Simulation summary

Calculations on Nb substituting for Zr (site 3 of 3) in HfZr3C2N2 [Pmm2] (1 in 12) with r2SCAN yield an energy of substitution of 1.08 eV.
With r2SCAN+rVV10, we obtain for Au_Co (12-fold site) in rhombohedral Ti₄Co₇Ge₃Si₃ [R3m, #160] (1 in 14) an energy of substitution of 1.79 eV.
Calculations on Ga_Sn in orthorhombic Hf₂SnGeO₈ [Cmm2, #35] (1 in 4) with PBEsol yield an energy of substitution of 1.39 eV.
Calculations on Ge_Si in tetragonal HfSn₂SiO₈ [I4̄m2, #119] (1 in 4) with r2SCAN yield an energy of substitution of 3.51 eV.
Calculations on In substituting for Al (3-fold site) in Ba3Al5 [P63/mmc] (1 in 20) with PBEsol yield an energy of substitution of -0.42 eV.
Calculations on Cr_Mo in tetragonal Ti₃Mo₂Ni [P4/mmm, #123] (1 in 8) with PET-OMat-S (machine-learned potential) yield an energy of substitution of 0.26 eV.
With OFR2, we obtain for Br_Te (next to 2 Hg and 2 Zn) in orthorhombic HgZn₃Te₄ [Pmm2, #25] (1 in 16) (remark: doubtful: it includes the strain energy of another functional's geometry) an energy of substitution of 0.17 eV.
With HSE06, we obtain for Se substituting for P (site 1 of 4) in In2PAs [Cm] (1 in 8) (remark: doubtful: it includes the strain energy of another functional's geometry) an energy of substitution of 0.28 eV.